Calculated properties

formula; system; functional; remark; Gibbs free energy of the product complex relative to the separated reactants at 25 °C [kJ/mol]
the aqueous cleavage of the Si-N bond of Si(OSiH3)(NH2)2-NHSiH3 (a cluster model of silicon oxynitride) by two HF; 3 further explicit waters, etchant at 1 mol/L, its parts already together, associative path; PBE0-D3(BJ)/SMD//B3LYP-D4; this method missed its lab check; -124.7
splitting of the silicon–nitrogen bond of SiF₂-NH in the SiF₂NH(SiH₂NH) ring, a molecular model of silicon nitride, on reaction with HF₂⁻ in water; associative pathway, 3 additional explicit waters, etchant concentration 1 mol/L; PBE0-D3(BJ)/SMD//B3LYP-D4; this method missed its lab check; -136.0
aqueous cleavage of the Si-O bond of Si(OH)3-OGe(OH)3 (a cluster model of SiGe's oxide) by HF with H3PO4; 3 extra explicit H2O, [preassociated etchant] = 1 M, associative mechanism; ωB97M-V/SMD//B3LYP-D4; this method missed its lab check; -5.2
hydrolytic cleavage of the germanium–oxygen bond of the GeO model compound Ge(OH)-OGeOH by H₃O⁺ in aqueous acid; associative pathway, 3 additional explicit waters, etchant concentration 1 mol/L; ωB97M-V/SMD//B3LYP-D4; this method missed its lab check; -5.2
Si(OH)₂F-OH + HF + H₃PO₄ in water, Si-O bond cleavage; 3 extra explicit H2O, [preassociated etchant] = 1 M, associative mechanism; LC-ωPBE-D3(BJ)/SMD//B3LYP-D4; this method missed its lab check; 1.7
Ge–O bond cleavage in Ge(OH)₃-OGe(OH)₃ (a cluster model of GeO₂) by HF in aqueous solution; associative pathway, 6 additional explicit waters, etchant concentration 1 mol/L; ωB97M-V/SMD//B3LYP-D4; this method missed its lab check; 11.3
HF-induced Zr–O bond scission in ZrF₃-OSi(OH)₃ (a cluster representing zirconium silicate) in water; 3 additional explicit H₂O, etchant at 1 mol L⁻¹, path starting with binding of the new group at the metal center; ωB97M-V/SMD//B3LYP-D4; "this method missed its lab check; includes the metal's uptake of water; the metal may hold too few waters; forms with a further bridge, which can be much lower, were left out"; -89.9
cleavage of the Si–O bond of SiF₃-OH by H₃PO₄ in the presence of H₃O⁺ in water; 3 extra explicit H2O, [preassociated etchant] = 1 M, associative mechanism; PBE0-D3(BJ)/SMD//B3LYP-D4; this method missed its lab check; 34.0
the aqueous cleavage of the Si-N bond of SiCl(OH)2-NHSiH3 (a cluster model of nitride with leftover Cl) by H2F3⁻; 3 further explicit waters, etchant at 1 mol/L, associative path; ωB97M-V/C-PCM//B3LYP-D4; this method missed its lab check; -29.3
the aqueous cleavage of the B-O bond of B(OH)2-OSi(OH)3 (a cluster model of borosilicate glass) by H3PO4; 4 further explicit waters, etchant at 1 mol/L, associative path; r²SCAN-D4/SMD//B3LYP-D4; this method missed its lab check; 26.9
Al–P bond cleavage in AlCl₂(H₂O)-PH₂ (a cluster model of AlP) by H₃PO₄ in aqueous solution; 3 additional explicit H₂O, etchant at 1 mol L⁻¹, path starting with binding of the new group at the metal center; PBE0-D3(BJ)/SMD//B3LYP-D4; "this method missed its lab check; includes the metal's uptake of water; the metal may hold too few waters"; -98.7
reaction in water in which H₂O₂, acting with HF, oxidizes the Ge–Si bond of Ge(OH)₃-SiH₃ (a molecular model of SiGe); 3 additional explicit water molecules, 1 M preassociated etchant, stepwise oxidation; r²SCAN-D4/SMD//B3LYP-D4; this method missed its lab check; -429.2
Si(OH)₃–GeH₃ + H2O (aqueous Si–Ge cleavage assisted by NH₃, SiGe cluster model); associative pathway, 3 additional explicit waters, etchant concentration 1 mol/L; ωB97M-V/SMD//B3LYP-D4; this method missed its lab check; -70.8
aqueous-phase scission of the silicon–germanium bond in Si(OH)F₂-GeH₃ (a molecular model for SiGe) by the OH⁻ ion; associative pathway, 3 additional explicit waters, etchant concentration 1 mol/L; PBE0-D3(BJ)/SMD//B3LYP-D4; this method missed its lab check; -125.8
acid attack by aqueous H₃O⁺ on the silicon nitride model cluster Si(NH₂)₃-NH₂ with hydrolysis of its Si–N bond; associative pathway, 2 additional explicit waters, etchant concentration 1 mol/L; ωB97M-V/SMD//B3LYP-D4; this method missed its lab check; -151.7